{"formula": "α-quartz SiO2(0001) with a geminal silanol surface concentration of 9.7 × 10¹⁴ cm⁻²", "case": "surface O atom (bonded to Si, and to Zr of the adsorbate; accepting an H bond from O; 0.3 Å above the adsorbate-free surface's top heavy atom) beside reacted Zr(NEtMe)4 (turned into C12H33N4Zr (with H from the slab, on O)), coverage 0.70 per nm²", "xc": "r2SCAN on r2SCAN+rVV10 geometries", "remark": "other products may be lower", "Bader charge of O (ground state) [e]": -1.53, "Bader charge of O (with the core hole, counting its charge) [e]": -0.88}
{"formula": "pristine monoclinic HfO2(-111)", "case": "surface O atom (bonded to 2 Hf, and to Si of the adsorbate; 0.1 Å above the adsorbate-free surface's top heavy atom) beside reacted SiMe3(NHSiMe3) (split into C3H9Si (on O) and C3H10NSi (on Hf)), coverage 0.76 per nm²", "xc": "r2SCAN on r2SCAN+rVV10 geometries", "remark": "other products may be lower", "Bader charge of O (ground state) [e]": -1.50, "Bader charge of O (with the core hole, counting its charge) [e]": -0.88}